Computed values

With r2SCAN, we obtain for SrTe₃ [#127] (remark: doubtful: the cell's symmetry or starting geometry may have kept it from a lower structure) a V/N of 33.1 Å^3/atom.
With r2SCAN, we obtain for TaAuAl [#129] an average DOS within approximately ±0.2 eV of the Fermi level of 0.438 states/eV per atom, a free-carrier plasma energy averaged over all directions of 4.697 eV, an in-plane Drude plasma frequency of 5.370 eV, a bare c-axis plasma frequency ω_p,c of 2.915 eV, a (ρλ)_avg over directions of 13.60 10⁻¹⁶ Ω m² and a basal-plane resistivity scaling figure of merit (ρ_0λ) of 10.45 10⁻¹⁶ Ω m².
Calculations on ZnSnSeO₆ [#149] with SevenNet-l3i5 (machine-learned potential) yield a V/N of 11.6 Å^3/atom.
Calculations on RuAsP [#31] ((001) plane strained biaxially by +1%) with PBEsol yield a calculated band gap of 0.44 eV. Experimentally, unstrained RuAsP (phase not stated) has an optical gap of 0.8 eV (298 K, approximate, sintered powder, diffuse reflectance).
With r2SCAN, we obtain for NaHS [#11] (remark: without LO-TO splitting) a highest phonon wavenumber at q = 0 (without LO–TO splitting) of 2636 cm-1.
With MACE-MPA-0 (machine-learned potential), we obtain for Sr₂TlTaO₆ [#12] (remark: without LO-TO splitting) a highest phonon wavenumber at q = 0 (without LO–TO splitting) of 725 cm-1.
With HSE06, we obtain for ordered Hg₀.₅Cd₀.₅Se [#8] (P = 4 GPa) a calculated band gap of 0.78 eV.
With HSE06+D3, we obtain for Ne [#223] (remark: doubtful: two programs disagree under rVV10; without LO-TO splitting) a highest phonon wavenumber at q = 0 (without LO–TO splitting) of 138 cm-1.